{"formula": "half-Heusler BiMgNi", "case": "external pressure of 1 GPa", "xc": "PBE", "density of states within about 0.2 eV of the Fermi level [states/eV per atom]": 0.491, "mean Fermi velocity [10⁵ m/s]": 6.578}
{"formula": "hafnium zirconium nitride HfZrN2", "sg": "Pmmn", "case": "(001) biaxial strain, ε = +1%", "xc": "PBE", "volume [Å³ per atom]": 12.1}
{"formula": "HfTi3Si3Ge", "sg": "Pm", "case": "+2% uniaxial strain along [001]", "xc": "PBE", "lattice constant a [Å]": 5.089, "lattice constant b [Å]": 3.680, "lattice constant c [Å]": 6.825, "density [g/cm³]": 6.223, "mean distance to the nearest neighbour [Å]": 2.535, "shortest distance from Si to its first shell of neighbours [Å]": 2.413}
{"formula": "WSi2", "sg": "Fm-3m", "xc": "r2SCAN", "energy of formation [eV per atom]": 0.60, "measured": "WSi2 (I4/mmm): formation enthalpy -22.2 kcal/mol (298 K, listed as formation energy)"}
{"formula": "tantalum niobium vanadium nitride TaNbVN3", "sg": "P-6", "xc": "PBE", "energy of formation [eV per atom]": -1.05}
{"formula": "TiMoSSe3", "sg": "P3m1", "xc": "LDA", "remark": "doubtful", "density of states within about 0.2 eV of the Fermi level [states/eV per atom]": 0.267}
{"formula": "hafnium titanium sulfide HfTiS4", "sg": "P2/m", "case": "sheared by +2.25% between the [010] and [001] axes", "xc": "rev-vdW-DF2", "remark": "without LO-TO splitting", "top optical phonon [cm⁻¹]": 347}
{"formula": "CoNiGeSi", "sg": "P21", "case": "+2% biaxial strain in the (001) plane", "xc": "PET-MAD-S 1.6 (machine-learned potential)", "energy relative to the unstrained cell [meV/atom]": 6.618, "mean in-plane stress, positive in tension [GPa]": 4.428}
{"formula": "lead zinc telluride PbZnTe2", "sg": "I4/mcm", "xc": "mBJ", "computed band gap [eV]": 0.36}
{"formula": "fcc Pd", "xc": "GFN1-xTB (tight binding)", "energy relative to the hcp structure [meV/atom]": -12.71}
{"formula": "Al3Ga5S2Se6", "sg": "P3m1", "xc": "SevenNet-0+D3(BJ) (machine-learned potential)", "elastic constant C44 [GPa]": 6.47, "Poisson's ratio (Hill average)": 0.285}
{"formula": "copper cadmium lead sulfide Cu2CdPbS4", "sg": "P4mm", "xc": "LDA", "remark": "doubtful: it includes the strain energy of another functional's geometry", "energy of formation [eV per atom]": -0.11}
{"formula": "potassium tin phosphide KSn3P3", "sg": "Pnma", "xc": "PBE", "remark": "without LO-TO splitting", "top optical phonon [cm⁻¹]": 317}
{"formula": "Ru5Pt intermetallic", "sg": "P-6m2", "xc": "PBEsol", "remark": "without LO-TO splitting", "top optical phonon [cm⁻¹]": 272}
{"formula": "Sb2Te3", "sg": "R-3m", "case": "(0001) biaxial strain, ε = -1%", "xc": "PET-MAD-S 1.6+D3(BJ) (machine-learned potential)", "lowest optical phonon at the zone centre (negative if imaginary) [cm⁻¹]": 54.42}
{"formula": "Nb2O5", "sg": "Pmmn", "case": "+2.25% biaxial strain in the (010) plane", "xc": "LDA", "mean electron mass [electron masses]": 0.66, "measured": "Nb2O5 (α): electron mass 4 m_e (oxygen-deficient, n-type, Seebeck effect)"}